compound; space group; functional; result
SrCl2·2H2O; C2/c; r2SCAN+rVV10; "percentage change in lattice constant a for a volume change of 1% 0.73; relative change in lattice constant b (%) for a volume expansion of 1% 0.24; Δc/c (%) per 1% ΔV/V 0.15"
Y3Ta2N6; I4/mmm; r²SCAN; "percentage change in lattice constant a for a volume change of 1% 0.31; Δc/c (%) per 1% ΔV/V 0.39"
ordered Cd0.5Zn0.5Te; P3m1; r2SCAN+rVV10; "percentage change in lattice constant a for a volume change of 1% 0.36; Δc/c (%) per 1% ΔV/V 0.27"
CaPdPt2O6; Cmmm; r²SCAN; "percentage change in lattice constant a for a volume change of 1% 0.30; relative change in lattice constant b (%) for a volume expansion of 1% 0.30; Δc/c (%) per 1% ΔV/V 0.39"
Y2CoGa8; P4/mmm; r²SCAN; "percentage change in lattice constant a for a volume change of 1% 0.34; Δc/c (%) per 1% ΔV/V 0.33"
Zr4ON3; Cmmm; r²SCAN; "percentage change in lattice constant a for a volume change of 1% 0.33; relative change in lattice constant b (%) for a volume expansion of 1% 0.34; Δc/c (%) per 1% ΔV/V 0.33"
V5S4; I4/m; r²SCAN; "percentage change in lattice constant a for a volume change of 1% 0.25; Δc/c (%) per 1% ΔV/V 0.51"
BaAl4Sb2O12; I4/m; r²SCAN; "percentage change in lattice constant a for a volume change of 1% 0.38; Δc/c (%) per 1% ΔV/V 0.23"
Nb2C; P-3m1; r²SCAN; "percentage change in lattice constant a for a volume change of 1% 0.33; Δc/c (%) per 1% ΔV/V 0.34"
Sr2ZnTeO6; C2/m; r²SCAN; "percentage change in lattice constant a for a volume change of 1% 0.33; relative change in lattice constant b (%) for a volume expansion of 1% 0.35; Δc/c (%) per 1% ΔV/V 0.30"
SrZn2Sb2; P-3m1; r2SCAN+rVV10; "percentage change in lattice constant a for a volume change of 1% 0.30; Δc/c (%) per 1% ΔV/V 0.40"
TlF3; Pnma; r²SCAN; "percentage change in lattice constant a for a volume change of 1% -0.13; relative change in lattice constant b (%) for a volume expansion of 1% 0.38; Δc/c (%) per 1% ΔV/V 0.75"